DD-RSH-CAM predicts that B_i in GeAsSe [Pnna] (remark: a lower state may be missing; this method missed its lab check) has a lowest stable charge of -1 e. transition-state theory on rev-vdW-DF2//r2SCAN+rVV10 gives MoCl5 adsorbed on a full inhibitor layer of butanal (bound by butanal → C4H7O* + ½ H2; 3.8 per nm²) on bare Ru(0001) (1.57 nm² cell) (remark: not checked against measurements; it binds more strongly between the inhibitors; the adsorbed precursor is ionized, so this holds only at about one per cell; with estimated vibrations) a Arrhenius activation energy of molecular desorption (400 °C) of 0.99 eV, a log10 of the rate constant of molecular desorption in s⁻¹ (250 °C) of 7.3, a log10 of the rate constant of molecular desorption in s⁻¹ (400 °C) of 9.4 and a log10 of the rate constant of molecular desorption in s⁻¹ (550 °C) of 10.8.